- β-gallium(III) oxide, complex of Ga-site Li and O-site F, charge 0, spin 1/2, on the Ga site with 4 O at a mean 1.84 Å and the O site with 3 Ga at a mean 1.91 Å, about C1 symmetry, nucleus: F with 1 Li at 1.93 Å and 2 Ga at 2.02 to 2.03 Å, part of the defect, 3.01 Å from the atom with the most spin: DD-PBE0 on HSE06 geometries isotropic ¹⁹F hyperfine coupling a -0.82 MHz, axial ¹⁹F hyperfine coupling b (A∥ = a + 2b) 4.69 MHz, net spin on the atom (in its Voronoi cell) 0.001 electrons
- wurtzite GaN [P63mc], Zn on Ga's site next to interstitial F, charge -1, spin 1/2, about Cs symmetry, nucleus: F with 1 Zn at 1.96 Å, 1 N at 2.19 Å and 2 Ga at 2.20 Å, part of the defect, 2.19 Å from the atom with the most spin: PBEsol on HSE06 geometries (remark: in a test radical the isotropic part was over 25% off the all-electron value) isotropic ¹⁹F hyperfine coupling a 192 MHz, axial ¹⁹F hyperfine coupling b (A∥ = a + 2b) 164 MHz
- 4H-SiC [P63mc], vanadium (V, which isn't a vacancy) on Si's site next to interstitial F, 4H polytype, charge +1, spin 1/2, on the quasi-cubic site of Si, about C1 symmetry, nucleus: F with 1 C at 1.44 Å and 1 V at 1.85 Å, part of the defect, 1.85 Å from the atom with the most spin: DD-PBE0 on HSE06 geometries isotropic ¹⁹F hyperfine coupling a 12.4 MHz, axial ¹⁹F hyperfine coupling b (A∥ = a + 2b) 12.8 MHz, net spin on the atom (in its Voronoi cell) 0.018 electrons
- α-quartz GeO2 [P3121], F on O's site next to interstitial H, charge +1, spin 1/2, about C1 symmetry, nucleus: F with 1 Ge at 1.72 Å, part of the defect, 3.08 Å from the atom with the most spin: HSE06 (remark: this charge is never the stable one; in a test radical the isotropic part was over 25% off the all-electron value) isotropic ¹⁹F hyperfine coupling a 5.78 MHz, axial ¹⁹F hyperfine coupling b (A∥ = a + 2b) 1.30 MHz
- HfZrO4 [Pc], F on O's site next to Si on Hf's site, polar orthorhombic phase, Hf and Zr in alternate (001) planes, charge 0, spin 1/2, on the O site with 2 Hf and 1 Zr at a mean 2.11 Å, about C1 symmetry, nucleus: F with 1 Hf at 2.07 Å and 1 Zr at 2.19 Å, part of the defect, 2.64 Å from the atom with the most spin: r2SCAN on HSE06 geometries (remark: this charge is never the stable one; in a test radical the isotropic part was over 25% off the all-electron value) isotropic ¹⁹F hyperfine coupling a 244 MHz, axial ¹⁹F hyperfine coupling b (A∥ = a + 2b) 29.4 MHz
- alpha-aluminum oxide, complex of Al-site Hf and O-site F, charge -1, spin 1/2, about C1 symmetry, nucleus: F with 1 Al at 1.76 Å and 1 Hf at 2.11 Å, part of the defect, 2.11 Å from the atom with the most spin: DD-PBE0 on HSE06 geometries isotropic ¹⁹F hyperfine coupling a 81.2 MHz, axial ¹⁹F hyperfine coupling b (A∥ = a + 2b) 63.9 MHz, net spin on the atom (in its Voronoi cell) 0.066 electrons
- HfO2 [Pca21], F on O's site next to F on O's site, charge +1, spin 1/2, on the O site with 3 Hf at a mean 2.10 Å and the O site with 3 Hf at a mean 2.10 Å, about C1 symmetry, nucleus: F with 3 Hf at 2.17 to 2.34 Å, part of the defect, 2.17 Å from the atom with the most spin: PBEsol on HSE06 geometries (remark: this charge is never the stable one; the electron may be partly the host's own; in a test radical the isotropic part was over 25% off the all-electron value) isotropic ¹⁹F hyperfine coupling a 13.5 MHz, axial ¹⁹F hyperfine coupling b (A∥ = a + 2b) 4.61 MHz